| crystal | symmetry | system | method | result |
|---|---|---|---|---|
| trigonal Cd4Zn2S3Se3 | P3m1 | -0.75% equibiaxial strain in (0001) | PET-OMAD-S (machine-learned potential) | strain-induced change in total energy 0.803 meV/atom; average of the two in-plane principal stresses (tension taken as positive) -0.711 GPa |
| berndtite (tin disulfide) | P-3m1 | shear strain of +1.5% between the [11-20] and [0001] directions | PBE+D3(BJ) | strain-induced change in total energy 0.178 meV/atom; shearing stress (τ) 0.165 GPa |